Simulation summary

## tetragonal TiAgGe2 (space group P4/nmm, No. 129)
DFT-PBEsol results
elastic constant C33: 172.2 GPa
elastic constant C44: 65.17 GPa
Poisson's ratio (Hill average): 0.286
longitudinal speed of sound in a polycrystal: 5.098 km/s
transverse speed of sound in a polycrystal: 2.793 km/s
elastic Debye temperature: 366.9 K

## tetragonal CaCo2Si2 (space group I4/mmm, No. 139)
DFT-HSE06 results
elastic constant C33: 169.7 GPa
elastic constant C44: 94.09 GPa
Poisson's ratio (Hill average): 0.185
longitudinal speed of sound in a polycrystal: 7.137 km/s
transverse speed of sound in a polycrystal: 4.437 km/s
elastic Debye temperature: 595.1 K

## tetragonal copper(I) perrhenate (space group I4_1cd, No. 110)
DFT-PBEsol results
elastic constant C33: 65.56 GPa
elastic constant C44: 13.94 GPa
Poisson's ratio (Hill average): 0.379
longitudinal speed of sound in a polycrystal: 3.200 km/s
transverse speed of sound in a polycrystal: 1.415 km/s
elastic Debye temperature: 193.5 K

## tetragonal Zr4PdNi (space group I422, No. 97)
DFT-PBEsol results
elastic constant C33: 189.6 GPa
elastic constant C44: 22.65 GPa
Poisson's ratio (Hill average): 0.422
longitudinal speed of sound in a polycrystal: 4.543 km/s
transverse speed of sound in a polycrystal: 1.673 km/s
elastic Debye temperature: 213.2 K

## KAgPtF6 (space group P312)
DFT-r2SCAN results
elastic constant C33: 19.37 GPa
elastic constant C44: 12.45 GPa
Poisson's ratio (Hill average): 0.353
longitudinal speed of sound in a polycrystal: 2.783 km/s
transverse speed of sound in a polycrystal: 1.327 km/s
elastic Debye temperature: 171.2 K

## rhombohedral WCu4 (space group R-3m, No. 166)
DFT-PBEsol results
elastic constant C33: 307.8 GPa
elastic constant C44: 63.72 GPa
Poisson's ratio (Hill average): 0.429
longitudinal speed of sound in a polycrystal: 4.397 km/s
transverse speed of sound in a polycrystal: 1.550 km/s
elastic Debye temperature: 225.7 K

## Nb5CoSi2 (space group P-4m2)
DFT-r2SCAN results
elastic constant C33: 397.4 GPa
elastic constant C44: 53.18 GPa
Poisson's ratio (Hill average): 0.317
longitudinal speed of sound in a polycrystal: 6.265 km/s
transverse speed of sound in a polycrystal: 3.240 km/s
elastic Debye temperature: 432.5 K

## tetragonal CsKOsO4 (space group I-4, No. 82)
DFT-PBEsol results
elastic constant C33: 19.90 GPa
elastic constant C44: 2.41 GPa
Poisson's ratio (Hill average): 0.386
longitudinal speed of sound in a polycrystal: 2.292 km/s
transverse speed of sound in a polycrystal: 0.987 km/s
elastic Debye temperature: 113.3 K

## Sr2Ni3 (space group P-3m1)
DFT-PBEsol results
elastic constant C33: 50.19 GPa
elastic constant C44: 5.30 GPa
Poisson's ratio (Hill average): 0.295

## hexagonal Cr4AuGeC2 (space group P-6m2, No. 187)
DFT-PBEsol results
elastic constant C33: 353.8 GPa
elastic constant C44: 73.51 GPa
Poisson's ratio (Hill average): 0.325
longitudinal speed of sound in a polycrystal: 6.031 km/s
transverse speed of sound in a polycrystal: 3.074 km/s
elastic Debye temperature: 459.1 K

## La3Au2 (space group I4/mmm)
DFT-PBEsol results
elastic constant C33: 53.11 GPa
elastic constant C44: 21.36 GPa
Poisson's ratio (Hill average): 0.316
longitudinal speed of sound in a polycrystal: 2.735 km/s
transverse speed of sound in a polycrystal: 1.420 km/s
elastic Debye temperature: 157.6 K

## trigonal Pb2Cd3SnS6 (space group P3m1, No. 156)
DFT-PBEsol results
elastic constant C33: 104.3 GPa
elastic constant C44: 39.24 GPa
Poisson's ratio (Hill average): 0.309
longitudinal speed of sound in a polycrystal: 4.130 km/s
transverse speed of sound in a polycrystal: 2.171 km/s
elastic Debye temperature: 257.0 K